According to a mean-field microkinetic model on r²SCAN+rVV10//rev-vdW-DF2 (worse than guessing on published processes), molybdenum thermal ALD on the Mo(110) surface by alternating MoCl4 and H2 pulses (doses: 10 Pa for 2 s then 100 Pa for 10 s, with 5 s purges) (remark: this model missed its lab check; no growth of Mo; that may be false, as this functional puts deposition too far uphill; the outcome rests on a by-product's vapour pressure, which is very unsure) has a net number of Mo atoms deposited per unit area per cycle at 400 °C of 0.064 atoms/nm².

At the DD-RSH-CAM level, Na on Ba's site in tetragonal BaTiO3 (P4mm) (remark: the perfect host is probably unstable at 0 K; this method missed its lab check) shows a (1−/1+) defect level above the top of the valence band of 1.18 eV and a (1−/1+) defect level below the bottom of the conduction band of 3.13 eV.

According to rev-vdW-DF2, SiH3 on Ni/Si-terminated NiSi(111) with 2.6 preadsorbed PF3 per nm² (surface cell area 1.16 nm²) has a nearest-neighbor distance from adsorbate Si to surface Si of 2.37 Å and a longest Si–H bond in the adsorbed species of 1.50 Å.

According to r²SCAN ΔSCF on HSE06 geometries, a Si atom (bonded to 2 Si at 2.33 to 2.35 Å and 2 Ge at 2.39 to 2.42 Å; 3.9 Å from the defect's centre; 4.8 Å into the Si0.5Ge0.5 from the interface) at a Si vacancy (charge 0; 7.7 Å into the Si0.5Ge0.5 from the interface) in a stack of pseudomorphic Si0.5Ge0.5 layer on the Si(001) substrate (remark: atoms' shifts narrowly missed their lab check; one small model of the interface; the frozen core made Si's shifts 12% too large in test molecules) has a Si 2p core-level shift relative to the mean binding energy inside defect-free Si0.5Ge0.5 of -0.17 eV.